| crystal | symmetry | theory | result |
|---|---|---|---|
| BaCrOsO₆ | P312 | r2SCAN shifted to the HSE06 gap | long-wavelength limit of the optical refractive index n∞ 2.96; high-frequency dielectric constant 8.75; Δn (long-wavelength limit) 1.028; refractive-index anisotropy at 589 nm 1.738; direct absorption onset at α = 1 μm⁻¹ 1.31 eV; theoretical E_onset − Eg 0.29 eV |
| CuP₄Se₃I | Cmce | r2SCAN+rVV10 shifted to the HSE06 gap | long-wavelength limit of the optical refractive index n∞ 2.66; high-frequency dielectric constant 7.06; n(589 nm) 2.97; Δn (long-wavelength limit) 0.261; refractive-index anisotropy at 589 nm 0.429; direct absorption onset at α = 1 μm⁻¹ 2.28 eV |